crystal & case & theory & bond length from Pt to the ligand's amine N [Å] & bond length from Pt to water [Å] \\
\hline
aqueous species Pt(C2H8N2)(H2O)2²⁺ & square planar, singlet, ligand bound by 2 amine N; ligand, in any protonation state: ethylenediamine & B3LYP-D4/C-PCM with no outer waters & 2.029 & 2.096 \\